First-principles data

At the DFT (r2SCAN) level, CoTi2Ge2 [C2/m] shows a worst-axis resistivity scaling figure of merit ρ0 × λ of 34.0 ×10⁻¹⁶ Ω m².
At the DFT (r2SCAN) level, AuPt6Pd5 [Immm] shows a worst-axis resistivity scaling figure of merit ρ0 × λ of 6.79 ×10⁻¹⁶ Ω m² and a degree of spin polarization of the current of 13 %.
According to r2SCAN+rVV10, IrTeSe4 [C2/m] has a worst-axis resistivity scaling figure of merit ρ0 × λ of 29.6 ×10⁻¹⁶ Ω m².
According to r2SCAN+rVV10, ZrPu2K3Se6 [C2/m] has a worst-axis resistivity scaling figure of merit ρ0 × λ of 497 ×10⁻¹⁶ Ω m² and a degree of spin polarization of the current of 100 %.
According to DFT (r2SCAN), Ir2NiY4 [R-3m] has a worst-axis resistivity scaling figure of merit ρ0 × λ of 17.3 ×10⁻¹⁶ Ω m².
At the DFT (r2SCAN) level, Pt2PdV [I4/mmm] shows a worst-axis resistivity scaling figure of merit ρ0 × λ of 19.5 ×10⁻¹⁶ Ω m².
According to r2SCAN+rVV10, Ba2Sb3 [Immm] has a worst-axis resistivity scaling figure of merit ρ0 × λ of 447 ×10⁻¹⁶ Ω m².
According to DFT (r2SCAN), CuNbTe2 [P21/m] has a worst-axis resistivity scaling figure of merit ρ0 × λ of 73.9 ×10⁻¹⁶ Ω m².
According to DFT (r2SCAN), ZnNi6Mo [P4/mmm] has a worst-axis resistivity scaling figure of merit ρ0 × λ of 40.1 ×10⁻¹⁶ Ω m².
According to DFT (r2SCAN), AgZn3 [Imm2] has a worst-axis resistivity scaling figure of merit ρ0 × λ of 9.91 ×10⁻¹⁶ Ω m².
At the DFT (r2SCAN) level, AlY2Ge2 [Immm] shows a worst-axis resistivity scaling figure of merit ρ0 × λ of 23.9 ×10⁻¹⁶ Ω m².
At the DFT (r2SCAN) level, Ir4Ni3V2 [C2/m] shows a worst-axis resistivity scaling figure of merit ρ0 × λ of 13.5 ×10⁻¹⁶ Ω m² and a degree of spin polarization of the current of -8 %.